| compound | space group | case | functional | remark | result |
|---|---|---|---|---|---|
| MgZn2S3 | Cc | - | PET-OMat-S (machine-learned potential) | - | average volume per atom 21.2 Å³/atom |
| LiCuCl2 | P4/mmm | - | DFT-PBE | without LO-TO splitting | highest phonon wavenumber at q = 0 (without LO–TO splitting) 210 1/cm |
| LiAlO2 | P41212 | +1.6% biaxial strain in the (001) plane | DFT-PBEsol | without LO-TO splitting | highest phonon wavenumber at q = 0 (without LO–TO splitting) 817 1/cm |
| KMoTl2F6 | Fm-3m | - | DFT (LDA) | - | maximum local spin moment 2.389 μ_B |
| ZrSiC2 | R3m | +0.75% uniaxial strain along [0001] | DFT (r2SCAN) | - | lattice constant a 3.302 Å; unit-cell edge length c 17.03 Å; theoretical density 4.441 g cm⁻³; ⟨dNN⟩ 1.978 Å; shortest Zr–neighbor distance in the first coordination shell 2.120 Å; largest Zr–ligand distance in the first coordination shell 2.269 Å |
| B2 nickel monoaluminide | - | +0.8% biaxial strain in the (111) plane | DFT-PBE | - | lowest Γ-point phonon frequency excluding acoustic modes (imaginary reported as negative) 283.6 1/cm |
| Ga4Al4P7As | P3m1 | -1% uniaxial strain along [0001] | PET-OMAD-S (machine-learned potential) | - | average volume per atom 20.5 Å³/atom |
| ZrPdTe2S2 | P2/m | - | AM05 | doubtful: it includes the strain energy of another functional's geometry | E_f -0.58 eV/atom |